DFT results

With rev-vdW-DF2, we obtain for MoCl3 adsorbed on the Si-terminated Mo3Si(110) surface a vibrational zero-point energy change accompanying adsorption of 0.03 eV, a net charge of the adsorbed species by Bader analysis of -0.86 e, a work function change upon adsorption at one adsorbate per 1.35 nm² of 0.53 eV and a highest harmonic vibrational frequency of the adsorbate of 301 cm-1.
Calculations on BH2OC(CF3)(CHC(CF3)(O)) on Ru(0001) with rev-vdW-DF2 yield a vibrational zero-point energy change accompanying adsorption of -0.16 eV, a net charge of the adsorbed species by Bader analysis of -1.19 e, a work function change upon adsorption at one adsorbate per 1.59 nm² of 0.18 eV and a highest harmonic vibrational frequency of the adsorbate of 3031 cm-1.